DFT results

La2AuZnSi2 (P-6m2), neutral La vacancy defect, periodic cell with 24 atoms
functional: WC
density of states within about 0.4 eV of the Fermi level: 0.529 states/eV per atom

Pt3In4 (R-3m), neutral Pt interstitial, periodic cell with 28 atoms
functional: DFT-r2SCAN
density of states within about 0.4 eV of the Fermi level: 0.396 states/eV per atom

NbNiAl2 (I-4m2)
functional: DFT-r2SCAN
density of states within about 0.4 eV of the Fermi level: 0.790 states/eV per atom

Mg2ZrRh (C2/m)
functional: DFT-HSE06
density of states within about 0.4 eV of the Fermi level: 0.422 states/eV per atom

Ni3PtPd8Tl4 (I4/mmm)
functional: DFT-r2SCAN
density of states within about 0.4 eV of the Fermi level: 0.684 states/eV per atom
spin polarisation near the Fermi level: -51.65 %
largest spin moment on one atom: 0.815 μB
energy of mixing from PtPd2Tl and NiPd2Tl in the P4/mmm structure: -4.059 meV/atom

B11 TiAu
functional: DFT-HSE06
density of states within about 0.4 eV of the Fermi level: 0.390 states/eV per atom

Sr2MnCu3As4 (P-4m2), Au incorporated on the Cu sublattice (5-fold site), 16.7% Au doping
functional: HSE12s
remark: not the ground state
density of states within about 0.4 eV of the Fermi level: 0.103 states/eV per atom
spin polarisation near the Fermi level: 11.32 %
net spin moment of the cell: 9.894 μB
largest spin moment on one atom: 4.573 μB

Ta2NbB6 (P-31m)
functional: WC
density of states within about 0.4 eV of the Fermi level: 0.323 states/eV per atom

Ag3PtAu4Al8 (P1)
functional: MS1
remark: doubtful
density of states within about 0.4 eV of the Fermi level: 0.218 states/eV per atom

RhCu2Al4 (Cmmm), neutral Cu-on-Rh antisite defect, periodic cell with 42 atoms
functional: rev-vdW-DF2
density of states within about 0.4 eV of the Fermi level: 0.223 states/eV per atom

Zr2PtPdCu2In2 (P-4m2), neutral In vacancy defect, periodic cell with 32 atoms
functional: BLYP
density of states within about 0.4 eV of the Fermi level: 0.541 states/eV per atom

Mg3Y3Au2Ga (P-62m), neutral Au-on-Y antisite defect, periodic cell with 27 atoms
functional: DFT-PBEsol
density of states within about 0.4 eV of the Fermi level: 0.619 states/eV per atom